Computed values

[HSE06] rutile SnO2 (space group P4_2/mnm, No. 136), Sn-site Zn neighboring Sn-site Ta, charge 0, spin 1/2, about Cs symmetry, nucleus: Sn with 6 O at 2.05 to 2.08 Å, 4.8 Å from the atom with the most spin, mean of 2 alike (remark: the isotropic part lacks core polarization): principal ¹¹⁹Sn hyperfine coupling constant of smallest magnitude = 10.7 MHz, principal ¹¹⁹Sn hyperfine coupling constant of intermediate magnitude = 13.1 MHz, largest-magnitude principal value of the ¹¹⁹Sn hyperfine tensor = 13.1 MHz